Computed values

formula, symmetry, system, method, remark, result
AgAl₃As₂Se₂, P-4m2, -, r2SCAN, -, d_NN(Al–Se) 2.43 Å; d_NN(Al–As) 2.45 Å; d_NN(Ag–Se) 2.65 Å
quartz-type GeO₂, -, N-Si pair (NO–SiGe), r2SCAN, the host may rearrange around N_O–Si_Ge(+2); the host may rearrange around N_O(+2), pairing energy (energy cost of separating the pair) for (N_O-Si_Ge)•• from N_O•• + Si_Ge× -0.17 eV